{"compound": "reaction Ru(tmm)(CO)3* + O* → Ru(CO)3* + CH2C(CH2)CH2O* on Ru(0001)", "system": "tmm: trimethylenemethane", "method": "rev-vdW-DF2", "remark": "DFT didn't follow the whole path", "d(Ru–C) at the transition state for the bond being cleaved [Å]": 2.96, "length of the forming C-O bond in the transition state [Å]": 1.95, "magnitude of the TS imaginary frequency with the slab atoms held fixed [cm-1]": 486, "net Bader charge of the adsorbate at the transition state [e]": -1.84, "ΔE_ZPE‡ for the forward reaction [eV]": -0.06}